{"compound": "SrAl2O4 (strontium aluminate)", "space_group": "Ama2", "method": "r²SCAN", "remark": "without LO-TO splitting", "highest optical phonon frequency at Γ [1/cm]": 933}